Calculated properties

Within r2SCAN+rVV10, Sr3Pd4Bi2 in C2/m is found to have a mean net atomic charge of Sr from Bader analysis of 1.38 e, a mean net atomic charge of Pd from Bader analysis of -0.80 e and a mean net atomic charge of Bi from Bader analysis of -0.48 e. CoNbTe2 in P21/c was studied in r2SCAN+rVV10, where its mean net atomic charge of Co from Bader analysis equals -0.18 e, its mean net atomic charge of Nb from Bader analysis equals 1.12 e and its mean net atomic charge of Te from Bader analysis equals -0.47 e. Within DFT (r2SCAN), VMn2Ir in Fm-3m is found to have a mean net atomic charge of V from Bader analysis of 0.82 e, a mean net atomic charge of Mn from Bader analysis of 0.45 e and a mean net atomic charge of Ir from Bader analysis of -1.73 e. Within DFT (r2SCAN), Sc5Cu4Au in P4/mmm is found to have a mean net atomic charge of Sc from Bader analysis of 1.52 e, a mean net atomic charge of Cu from Bader analysis of -1.48 e and a mean net atomic charge of Au from Bader analysis of -1.68 e. Within r2SCAN+U, Ni2Pd3O8 in C2/m is found to have a mean net atomic charge of Ni from Bader analysis of 1.37 e, a mean net atomic charge of Pd from Bader analysis of 1.49 e and a mean net atomic charge of O from Bader analysis of -0.90 e. GdSeF in P4/nmm was studied in DFT (r2SCAN), where its mean net atomic charge of Gd from Bader analysis equals 2.04 e, its mean net atomic charge of Se from Bader analysis equals -1.19 e and its mean net atomic charge of F from Bader analysis equals -0.84 e. Hf2Al3 in Fdd2 was studied in DFT (r2SCAN), where its mean net atomic charge of Hf from Bader analysis equals 0.99 e and its mean net atomic charge of Al from Bader analysis equals -0.66 e. Within DFT (r2SCAN), Y3Co2Ga in P4/mmm is found to have a mean net atomic charge of Y from Bader analysis of 1.46 e, a mean net atomic charge of Co from Bader analysis of -1.49 e and a mean net atomic charge of Ga from Bader analysis of -1.39 e. Within DFT (r2SCAN), Ru2WGa in Fm-3m is found to have a mean net atomic charge of Ru from Bader analysis of -0.64 e, a mean net atomic charge of W from Bader analysis of 0.82 e and a mean net atomic charge of Ga from Bader analysis of 0.46 e. Eu4Sb2O in I4/mmm was studied in r2SCAN+rVV10, where its mean net atomic charge of Eu from Bader analysis equals 1.30 e, its mean net atomic charge of Sb from Bader analysis equals -1.88 e and its mean net atomic charge of O from Bader analysis equals -1.45 e. Within r2SCAN+rVV10, Tb2SnI2 in R-3m is found to have a mean net atomic charge of Tb from Bader analysis of 1.64 e, a mean net atomic charge of Sn from Bader analysis of -1.87 e and a mean net atomic charge of I from Bader analysis of -0.70 e. Within DFT (r2SCAN), Ba2Zn in Cmc21 is found to have a mean net atomic charge of Ba from Bader analysis of 0.78 e and a mean net atomic charge of Zn from Bader analysis of -1.56 e.